{"formula": "diamond cubic Si", "sg": "Fd-3m", "case": "Er on Si's site", "xc": "HSE06", "distance between Er and its nearest neighbor Si in the +1 charge state [Å]": 2.68, "distance of the Er atom from the lattice site, charge +1 [Å]": 1.02, "distance between Er and its nearest neighbor Si in the 0 charge state [Å]": 2.69, "distance of the Er atom from the lattice site, charge 0 [Å]": 1.00, "distance between Er and its nearest neighbor Si in the -1 charge state [Å]": 2.72, "distance of the Er atom from the lattice site, charge -1 [Å]": 1.00}
{"formula": "GeSi3", "sg": "P-4m2", "case": "Er on Ge's site, an ordered alloy", "xc": "r2SCAN", "remark": "this charge state isn't settled", "distance between Er and its nearest neighbor Si in the +1 charge state [Å]": 2.68, "distance of the Er atom from the lattice site, charge +1 [Å]": 0.95}